At the HSE level, the (11-20) surface of NiAgCu2 (space group R3m) (3.9 Å film) shows an electronic density of states near the Fermi level (within about 0.2 eV) of 0.246 states/eV per atom, a DOS spin polarization near EF of -6.52 % and a largest single-site spin moment (m_max) of 1.046 μB.
At the r²SCAN level, the (10-10) ScCuGe surface (space group P-62m) (5.6 Å film) shows an electronic density of states near the Fermi level (within about 0.2 eV) of 0.394 states/eV per atom.
At the vdW-DF-cx level, the (110) MnPtCuAl surface (space group F-43m) (4.2 Å film) (remark: doubtful) shows an electronic density of states near the Fermi level (within about 0.2 eV) of 0.576 states/eV per atom and a DOS spin polarization near EF of -34.52 %.
According to r2SCAN+SOC, Y2Pt2Sn (space group P4/mbm) has an electronic density of states near the Fermi level (within about 0.2 eV) of 0.457 states/eV per atom.
At the TASK level, a (110) film of Ta4Rh (about 10 Å thick ({310} on the underlying cubic axes), with V for the outermost Ta) shows an electronic density of states near the Fermi level (within about 0.2 eV) of 0.685 states/eV per atom, a DOS spin polarization near EF of 10.27 % and a largest single-site spin moment (m_max) of 2.713 μB.
According to r²SCAN, the (101) Ag2Cu surface (space group P4/nmm) (8.2 Å film) has an electronic density of states near the Fermi level (within about 0.2 eV) of 0.305 states/eV per atom.
At the HSEsol level, the (10-10) Mg2Ni3As surface (space group P6_3/mmc) (4.3 Å film) shows an electronic density of states near the Fermi level (within about 0.2 eV) of 0.524 states/eV per atom.
According to r2SCAN+D3(BJ), the (100) surface of SrAgZnSi2 (space group I-4m2) (4.3 Å film) (remark: doubtful) has an electronic density of states near the Fermi level (within about 0.2 eV) of 0.300 states/eV per atom.
According to r²SCAN, the (10-10) SrAu2AgAl2 surface (space group P-3m1) (11.5 Å film) has an electronic density of states near the Fermi level (within about 0.2 eV) of 0.490 states/eV per atom.
According to HSE12s, Au2GeBi2 (space group P-1) has an electronic density of states near the Fermi level (within about 0.2 eV) of 0.367 states/eV per atom.
According to LDA, CeAl2Ge2 (space group P-3m1) has an electronic density of states near the Fermi level (within about 0.2 eV) of 2.023 states/eV per atom, a DOS spin polarization near EF of 68.75 % and a largest single-site spin moment (m_max) of 0.692 μB.
At the vdW-DF-cx level, the (11-20) surface of La2SbSe (space group R-3m) (4.4 Å film) (remark: doubtful) shows an electronic density of states near the Fermi level (within about 0.2 eV) of 0.677 states/eV per atom.
According to LDA, the (100) CaTi2Ga4 surface (space group I4/mmm) (6.8 Å film) has an electronic density of states near the Fermi level (within about 0.2 eV) of 0.817 states/eV per atom.
According to r2SCAN+D3(BJ)+SOC, the (11-20) Hf2NbMoC4 surface (space group R3m) (8.0 Å film) has an electronic density of states near the Fermi level (within about 0.2 eV) of 0.327 states/eV per atom.
According to HSE, the (101) Hf2Rh2Au surface (space group P4/mbm) (10.3 Å film) (remark: doubtful) has an electronic density of states near the Fermi level (within about 0.2 eV) of 0.471 states/eV per atom.
According to GGA-PBEsol, a (10-11) slab of Y2C (about 9 Å thick, with Sc for the outermost Y) has an electronic density of states near the Fermi level (within about 0.2 eV) of 0.992 states/eV per atom.